| Formula | Symmetry | Case | Theory | Remark | Defect formation energy [eV] |
|---|---|---|---|---|---|
| Ni₃ZrGe₂Si₂ | Pm, No. 6 | neutral Ge vacancy defect (10-fold site), 32-site supercell, all Δμ = 0 relative to the elemental phases | HSE06 hybrid DFT | doubtful: it includes the strain energy of another functional's geometry | 0.48 |
| LaFeSi3 | I4mm | neutral La vacancy, 25-atom cell, from the pure elements | DFT (PBEsol) | - | 4.94 |
| Pd5CuAs | P4/mmm | neutral Pd vacancy (11-fold site), 28-atom cell, from the pure elements | PET-OMat-S (machine-learned potential) | - | 1.06 |
| disodium hexafluorozirconate | P3̄1m, No. 162 | neutral Na vacancy defect, 27-site supercell, all Δμ = 0 relative to the elemental phases | MACE-MPA-0 (machine-learned potential) | - | 5.11 |
| intermetallic Nb₆PtAl | Pm3̄, No. 200 | neutral Nb vacancy defect, 32-site supercell, all Δμ = 0 relative to the elemental phases | PET-MAD-S 1.6 (machine-learned potential) | - | 2.35 |
| magnesium rhodium zinc silicide (MgRh₂Zn₃Si₂) | P3m1, No. 156 | neutral Si vacancy defect (site 1 of 2), 32-site supercell, all Δμ = 0 relative to the elemental phases | r2SCAN meta-GGA | - | 2.06 |
| titanium platinum sulfide (TiPtS₄) | P3̄m1, No. 164 | neutral S vacancy defect (site 1 of 4), 36-site supercell, all Δμ = 0 relative to the elemental phases | PET-MAD-S 1.6+D3(BJ) (machine-learned potential) | - | 2.27 |
| Al₅Ga₃P₄As₄ | R3m, No. 160 | neutral Al vacancy defect (site 3 of 5), 48-site supercell, all Δμ = 0 relative to the elemental phases | DFT-LDA | doubtful: it includes the strain energy of another functional's geometry | 5.18 |
| intermetallic Sc₂PdAg | P4/mmm, No. 123 | neutral Sc antisite on the Ag site, 32-site supercell, all Δμ = 0 relative to the elemental phases | MACE-MPA-0 (machine-learned potential) | - | 1.05 |
| Ga₆Te₃Se₂S | Cm, No. 8 | neutral Ga vacancy defect (site 2 of 6), 36-site supercell, all Δμ = 0 relative to the elemental phases | HSE06+D3(BJ) | doubtful: it includes the strain energy of another functional's geometry | 2.74 |
| cadmium zinc oxide (CdZn₃O₄) | Pm, No. 6 | neutral Cd vacancy defect (site 1 of 2), 32-site supercell, all Δμ = 0 relative to the elemental phases | SOGGA | doubtful: it includes the strain energy of another functional's geometry | 4.49 |
| cesium cobalt hydride (Cs₃CoH₆) | Fm3̄m, No. 225 | neutral Cs vacancy defect (6-fold site), 30-site supercell, all Δμ = 0 relative to the elemental phases | DFT (PBEsol) | - | 1.21 |
| Mn₂LaBSi₂ | P4/mmm, No. 123 | neutral La vacancy defect, 24-site supercell, all Δμ = 0 relative to the elemental phases | r2SCAN+rVV10 | - | 4.91 |
| Pt₂Se₃Te | P2/m, No. 10 | neutral Se vacancy defect (site 3 of 3), 24-site supercell, all Δμ = 0 relative to the elemental phases | HSE06 hybrid DFT | doubtful: it includes the strain energy of another functional's geometry | 1.94 |
| Al₃B₃P₄As₂ | P3m1, No. 156 | neutral As antisite on the B site (next to 3 As and 1 P), 48-site supercell, all Δμ = 0 relative to the elemental phases | PET-OMat-S+D3(BJ) (machine-learned potential) | - | 1.97 |
| intermetallic La₂PdZn | P2₁/m, No. 11 | neutral Zn vacancy defect, 32-site supercell, all Δμ = 0 relative to the elemental phases | DFT (PBEsol) | - | 0.92 |
| aluminum gallium nitride (AlGaN₂) | P3m1, No. 156 | neutral Al vacancy defect (site 1 of 2), 32-site supercell, all Δμ = 0 relative to the elemental phases | DFT-LDA | doubtful: it includes the strain energy of another functional's geometry | 9.70 |
| scandium zirconium oxide (Sc₃ZrO₆) | P2₁/m, No. 11 | neutral O vacancy defect (site 4 of 6), 40-site supercell, all Δμ = 0 relative to the elemental phases | DFT-LDA | doubtful: it includes the strain energy of another functional's geometry | 6.55 |
| intermetallic Au₅Ag₄In₃ | Cm, No. 8 | neutral Au antisite on the Ag site (next to 3 Ag, 6 Au and 3 In), 36-site supercell, all Δμ = 0 relative to the elemental phases | r2SCAN meta-GGA | - | -0.03 |
| intermetallic Ta₃WMo₄ | P4/mmm, No. 123 | neutral Ta antisite on the Mo site (8-fold site), 32-site supercell, all Δμ = 0 relative to the elemental phases | PET-MAD-S 1.6 (machine-learned potential) | - | 0.57 |
| sodium strontium oxide (Na₂SrO₂) | P3̄m1, No. 164 | neutral Na vacancy defect, 45-site supercell, all Δμ = 0 relative to the elemental phases | MACE-MPA-0 (machine-learned potential) | - | 1.32 |
| lithium silver bismuth chloride (Li₂AgBiCl₆) | R3, No. 146 | neutral Cl vacancy defect (site 1 of 2), 30-site supercell, all Δμ = 0 relative to the elemental phases | vdW-DF-cx | doubtful: it includes the strain energy of another functional's geometry | 3.31 |
| stannite-type CuMn2InSe4 | I-42m | neutral Mn vacancy, 32-atom cell, from the pure elements | r2SCAN meta-GGA | - | 2.74 |
| Mg2Au4AgZn | P4/mmm | neutral Ag-on-Au antisite, 32-atom cell, from the pure elements | r2SCAN meta-GGA | - | 0.44 |
| V2FePt6 | P-62m | neutral V-on-Pt antisite (12-fold site), 27-atom cell, from the pure elements | SevenNet-l3i5 (machine-learned potential) | not the ground state | -0.30 |
| lithium lutetium telluride (LiLuTe₂) | P3̄m1, No. 164 | neutral Li vacancy defect, 36-site supercell, all Δμ = 0 relative to the elemental phases | r2SCAN meta-GGA | - | 2.29 |
| CdAt₃ | C2, No. 5 | neutral At vacancy defect (site 1 of 4), 32-atom supercell, Cd-rich conditions | DFT (PBEsol) | - | 1.40 |
| Rh₄La₂Ge₃Si | P4̄m2, No. 115 | neutral Ge vacancy defect (5-fold site), 30-site supercell, all Δμ = 0 relative to the elemental phases | HSE06 hybrid DFT | doubtful: it includes the strain energy of another functional's geometry | 3.30 |
| LiBC₂O₄F₂ | Cmcm, No. 63 | neutral O vacancy defect (site 1 of 2), 40-site supercell, all Δμ = 0 relative to the elemental phases | DFT (PBEsol) | - | 4.99 |
| Cu3VS4 | I-42m | neutral Cu vacancy (site 1 of 2), 32-atom cell, from the pure elements | PET-OMat-S (machine-learned potential) | - | 0.75 |
| LaNa₂SbTe₄ | P2/m, No. 10 | neutral La antisite on the Sb site, 32-site supercell, all Δμ = 0 relative to the elemental phases | HSE06 hybrid DFT | doubtful: it includes the strain energy of another functional's geometry | -4.62 |
| intermetallic Rh₂Ga₅ | P1̄, No. 2 | neutral Ga vacancy defect (12-fold site), 28-atom supercell, Rh-rich conditions | SevenNet-l3i5 (machine-learned potential) | - | 0.00 |